Simulation summary

r2SCAN meta-GGA run on A15 V3Au (space group Pm-3n) finished: density of states within about 0.4 eV of the Fermi level = 1.336 states/eV per atom
r2SCAN meta-GGA run on TaNb2Co9 intermetallic (space group P4/mmm), neutral Nb-site vacancy, 48-atom simulation cell, with respect to the elemental phases (remark: doubtful) finished: formation energy = 1.4 eV
SCAN+rVV10 run on (11-20) HgGe2S2 surface (space group R-3m), t_film = 7.1 Å (remark: doubtful: it includes the strain energy of another functional's geometry) finished: surface energy = 0.4 J/m²
r2SCAN meta-GGA run on Nb6Mn3O11 (space group P-3m1), neutral O vacancy (next to 4 Nb), 40-atom cell (remark: not the ground state) finished: mean outward shift of the defect site's first shell of neighbours = 0.006 Å, largest shift of a host atom = 0.039 Å
HLE16 run on cesium chromium fluoride (Cs2CrF6) (space group Fm-3m), (110) face, t_film = 12.6 Å finished: net magnetic moment = 0.2 μB per atom
TM run on Sb2STe2 (space group R-3m), sheet, 1 layer (remark: doubtful: it includes the strain energy of another functional's geometry) finished: formation energy = -0.2 eV per atom
SevenNet-0 (machine-learned potential) run on nickel hafnium arsenide (NiHfAs2) (space group Pnma) finished: shear modulus (Hill average) = 29.97 GPa, Young's modulus (Hill average) = 82.89 GPa, Poisson's ratio (Hill average) = 0.383, longitudinal speed of sound in a polycrystal = 4.054 km/s, transverse speed of sound in a polycrystal = 1.766 km/s, elastic Debye temperature = 232.2 K
rev-vdW-DF2 run on SiSn (space group Fmmm), (001) surface, 5.5 Å film, hydrogen-capped (remark: doubtful: it includes the strain energy of another functional's geometry) finished: surface energy relative to the bulk and H2 molecules = 0.875 J/m²
DFT (PBEsol) run on strontium silver telluride (SrAg2Te2) (space group C2/c), (001) face, t_film = 13.5 Å finished: ionization potential = 4.6 eV
DFT-LDA run on (110) B2 ScZn surface (space group Pm-3m), t_film = 9.3 Å finished: density of states within about 0.2 eV of the Fermi level = 1.349 states/eV per atom
r²SCAN+rVV10 run on Co3Al intermetallic (space group Fm-3m) finished: density of states within about 0.4 eV of the Fermi level = 0.777 states/eV per atom, spin polarisation near the Fermi level = -59.37 %, largest spin moment on one atom = 2.071 μB
DFT (PBEsol) run on Ta3W5 intermetallic (space group P4/mmm), (110) face, t_film = 9.0 Å finished: work function = 4.8 eV